We ran r2SCAN on cubic RuCoLa6Ca2 (Fm-3m) and found that its Vzz(Ca) is 0.00 ×10²¹ V/m², its Vzz(La) is 2.41 ×10²¹ V/m², its electric field gradient asymmetry η at the lanthanum nucleus is 0.00, its La quadrupolar coupling constant CQ (absolute value) is 12.0 MHz, its highest pure quadrupole resonance frequency of lanthanum is 2.57 MHz and its Vzz(Co) is 0.00 ×10²¹ V/m².
When tetragonal InZn2Y5 (I4/mcm) is calculated with r2SCAN, the Vzz(Zn) is -3.25 ×10²¹ V/m², the electric field gradient asymmetry η at the zinc nucleus is 0.89, the Zn quadrupolar coupling constant CQ (absolute value) is 9.58 MHz, the highest pure quadrupole resonance frequency of zinc is 2.58 MHz, the Vzz(In) is -3.36 ×10²¹ V/m² and the electric field gradient asymmetry η at the indium nucleus is 0.00.
When monoclinic OsNa3K2O6 (C2/m) is calculated with r2SCAN, the Vzz(K) is 3.27 ×10²¹ V/m², the electric field gradient asymmetry η at the potassium nucleus is 0.58, the K quadrupolar coupling constant CQ (absolute value) is 4.76 MHz and the highest pure quadrupole resonance frequency of potassium is 2.51 MHz.
When antiperovskite TlSc3C is calculated with r2SCAN, the Vzz(Sc) is -10.4 ×10²¹ V/m², the electric field gradient asymmetry η at the scandium nucleus is 0.00, the Sc quadrupolar coupling constant CQ (absolute value) is 55.4 MHz, the highest pure quadrupole resonance frequency of scandium is 11.9 MHz, the Vzz(Tl) is 0.00 ×10²¹ V/m² and the Vzz(C) is 0.00 ×10²¹ V/m².
When triclinic RbH2TeCl8 (P-1) is calculated with r2SCAN+rVV10, the Vzz(Rb) is -4.63 ×10²¹ V/m², the electric field gradient asymmetry η at the rubidium nucleus is 0.75, the Rb quadrupolar coupling constant CQ (absolute value) is 15.0 MHz, the highest pure quadrupole resonance frequency of rubidium is 8.14 MHz, the Vzz(H) is 2.22 ×10²¹ V/m² and the electric field gradient asymmetry η at the hydrogen nucleus is 0.02.
When hexagonal WTi2B6 (P6/mmm) is calculated with r2SCAN, the Vzz(B) is 0.20 ×10²¹ V/m², the electric field gradient asymmetry η at the boron nucleus is 0.60, the B quadrupolar coupling constant CQ (absolute value) is 0.193 MHz and the highest pure quadrupole resonance frequency of boron is 0.102 MHz.
When rhombohedral TaSr3LiO6 (R-3c) is calculated with r2SCAN, the Vzz(O) is -0.85 ×10²¹ V/m², the electric field gradient asymmetry η at the oxygen nucleus is 0.37, the O quadrupolar coupling constant CQ (absolute value) is 0.528 MHz and the highest pure quadrupole resonance frequency of oxygen is 0.154 MHz.
We ran r2SCAN+rVV10 on tetragonal WCu2Se4 (I-42m) and found that its Vzz(Se) is -7.59 ×10²¹ V/m² and its electric field gradient asymmetry η at the selenium nucleus is 0.87.
We ran r2SCAN on orthorhombic Ga5ZnCo6 (Cmmm) and found that its Vzz(Zn) is -0.69 ×10²¹ V/m², its electric field gradient asymmetry η at the zinc nucleus is 0.29, its Zn quadrupolar coupling constant CQ (absolute value) is 2.05 MHz and its highest pure quadrupole resonance frequency of zinc is 0.605 MHz.
We ran r2SCAN on Y4Ag3Al (P4/mmm) and found that its Vzz(Al) is -1.13 ×10²¹ V/m², its electric field gradient asymmetry η at the aluminum nucleus is 0.00, its Al quadrupolar coupling constant CQ (absolute value) is 4.00 MHz and its highest pure quadrupole resonance frequency of aluminum is 1.20 MHz.
When fluorcaphite (SrCa4P3O12F) is calculated with r2SCAN, the Vzz(F) is -1.94 ×10²¹ V/m² and the electric field gradient asymmetry η at the fluorine nucleus is 0.00.
When monoclinic MnMgK2Br6 (P2_1/c) is calculated with r2SCAN+U+rVV10, the Vzz(K) is -0.58 ×10²¹ V/m², the electric field gradient asymmetry η at the potassium nucleus is 0.65, the K quadrupolar coupling constant CQ (absolute value) is 0.851 MHz, the highest pure quadrupole resonance frequency of potassium is 0.454 MHz, the Vzz(Mg) is 0.129 ×10²¹ V/m² and the electric field gradient asymmetry η at the magnesium nucleus is 0.47.
When tetragonal TiLi2K2S4 (P4_2/mcm) is calculated with r2SCAN, the Vzz(K) is 0.171 ×10²¹ V/m², the electric field gradient asymmetry η at the potassium nucleus is 0.31, the K quadrupolar coupling constant CQ (absolute value) is 0.249 MHz, the highest pure quadrupole resonance frequency of potassium is 0.127 MHz, the Vzz(Li) is 0.051 ×10²¹ V/m² and the electric field gradient asymmetry η at the lithium nucleus is 0.51.
We ran r2SCAN on tetragonal Mn4Y3LaSi4 (P4mm) and found that its Vzz(La) is 1.51 ×10²¹ V/m², its electric field gradient asymmetry η at the lanthanum nucleus is 0.00, its La quadrupolar coupling constant CQ (absolute value) is 7.53 MHz and its highest pure quadrupole resonance frequency of lanthanum is 1.61 MHz.
When orthorhombic CoZn3O4 (Pmn2_1) is calculated with r2SCAN+U, the Vzz(Co) is -0.38 ×10²¹ V/m², the electric field gradient asymmetry η at the cobalt nucleus is 0.08, the Co quadrupolar coupling constant CQ (absolute value) is 3.87 MHz and the highest pure quadrupole resonance frequency of cobalt is 0.828 MHz.
We ran r2SCAN+rVV10 on monoclinic NbKOI4 (C2) and found that its Vzz(K) is 0.70 ×10²¹ V/m², its electric field gradient asymmetry η at the potassium nucleus is 0.46, its K quadrupolar coupling constant CQ (absolute value) is 1.02 MHz, its highest pure quadrupole resonance frequency of potassium is 0.529 MHz, its Vzz(Nb) is -13.3 ×10²¹ V/m² and its electric field gradient asymmetry η at the niobium nucleus is 0.13.